First-principles data

1. MoO₃ (molybdic anhydride) [P6₃/m]: r²SCAN calculated density 3.88 g cm⁻³, decomposition energy (negative if stable) 45 meV per atom, cohesive energy 5.56 eV/atom; vs measured: MoO3 (rhombic, Pnma): density = 4.7 g/cm³, cohesive energy = 5.5367 eV per atom (0 K)
2. MnCo [P4/mmm]: r²SCAN calculated density 7.73 g cm⁻³, decomposition energy (negative if stable) 56 meV per atom, cohesive energy 4.11 eV/atom, N(EF) 0.51 per eV per atom
3. Rb₂TiSi₃O₉ [P6₃/m]: r²SCAN optical dielectric constant calculated with r2SCAN 3.05
4. K₁₁Pt₄(HSO₃)₄(SO₃)₄Br₂Cl₇ [P1], spin-restricted: r²SCAN E_f -1.53 eV/atom